Computed values

| crystal | space group | case | method | remark | highest-frequency Γ mode without LO–TO splitting [cm^-1] |
|---|---|---|---|---|---|
| Rh5GaP | No. 123 | - | MACE-MPA-0 (machine-learned potential) | without LO-TO splitting | 316 |
| Y3Rh2PtIn3 | P-62m | - | PET-OMat-S (machine-learned potential) | without LO-TO splitting | 177 |
| NaPbSb | P63mc | - | PET-OMAD-S (machine-learned potential) | without LO-TO splitting | 159 |
| LuSc2ZnN | No. 123 | - | MACE-MPA-0 (machine-learned potential) | without LO-TO splitting | 399 |
| Sc2Pd9Ga | No. 123 | - | MACE-MPA-0 (machine-learned potential) | without LO-TO splitting | 210 |
| Rb2AgLuF6 | No. 225 | - | PET-MAD-S 1.6 (machine-learned potential) | without LO-TO splitting | 516 |
| beta-krypton difluoride | - | - | HSE06+D3 | without LO-TO splitting | 552 |
| CdN6 | P21/c | - | PET-OMat-S+D3(BJ) (machine-learned potential) | without LO-TO splitting | 2296 |
| Sc2LiCu2 | No. 139 | - | MACE-MPA-0 (machine-learned potential) | without LO-TO splitting | 300 |
| TiMo15 | Pm-3m | - | PET-OMAD-S (machine-learned potential) | without LO-TO splitting | 279 |
| FeMnS3 | P21/m | - | PET-OMat-S (machine-learned potential) | without LO-TO splitting | 341 |
| Y2Fe3CoGe4 | No. 21 | - | MACE-MPA-0 (machine-learned potential) | without LO-TO splitting | 259 |
| Hf4CoGa | No. 124 | - | SevenNet-0 (machine-learned potential) | without LO-TO splitting | 240 |
| barium borate | No. 161 | [0001] axis strained by +2%, remaining dimensions unchanged | DFT-PBEsol | without LO-TO splitting | 1515 |
| Be2Zn3SSe4 | No. 119 | - | optPBE-vdW | without LO-TO splitting | 525 |
| Sr4CaCd | No. 123 | - | DFT-PBEsol | without LO-TO splitting | 129 |
| CsInBr3 | No. 148 | - | SevenNet-l3i5 (machine-learned potential) | without LO-TO splitting | 144 |
| Co2NiSn | P4/mmm | on the lattice of Pd2NiSn | DFT-PBEsol | without LO-TO splitting | 182 |
| Co3PdPt2 | No. 38 | - | PET-OMat-S (machine-learned potential) | without LO-TO splitting | 225 |
| PtAgCuAl5 | No. 156 | - | MACE-MPA-0 (machine-learned potential) | without LO-TO splitting | 298 |
| ordered Sn1.5SiGe0.5N4 | No. 8 | - | DFT-PBEsol | without LO-TO splitting | 862 |
| MgCdZn4Te6 | No. 156 | - | PET-OMat-S+D3(BJ) (machine-learned potential) | without LO-TO splitting | 290 |
| Ca2CdO3 | No. 71 | - | r2SCAN+D3(BJ) | without LO-TO splitting | 427 |
| Cd5Hg2STe6 | No. 8 | - | Stillinger-Weber (force field) | without LO-TO splitting | 340 |
| In2Ge | No. 225 | - | vdW-DF-cx | without LO-TO splitting | 104 |
| PbMoSe4 | No. 2 | - | PET-OMat-S (machine-learned potential) | doubtful: it relaxed to a cell whose proportions differ from the given one's by over 8%; without LO-TO splitting | 311 |
| MoPd7 | No. 139 | - | MEAM (force field) | without LO-TO splitting | 229 |
| Cr2InC | No. 160 | - | MACE-MPA-0 (machine-learned potential) | without LO-TO splitting | 417 |
| W7Ni | No. 229 | - | DFT-HSE06 | without LO-TO splitting | 229 |
| C3S8 | No. 2 | under 4.5 GPa | r2SCAN+D3(BJ) | without LO-TO splitting | 1456 |
| TiNbRu2Co2 | No. 44 | - | MACE-MPA-0 (machine-learned potential) | without LO-TO splitting | 323 |
| Rb2NbVS4 | No. 187 | - | DFT-r2SCAN | without LO-TO splitting | 413 |